crystal, symmetry, theory, K_0 [GPa]
SrZrPt₂Zn₂, P3̄m1, PBEsol, 86